First-principles data

With vdW-DF2, we obtain for BaPdGa in P63/mmc a formation energy per atom of -0.74 eV per atom.
With OFR2, we obtain for BiGa₃ in P6₃/mmc, no. 194 (remark: doubtful: it includes the strain energy of another functional's geometry) a formation energy per atom of 0.16 eV per atom.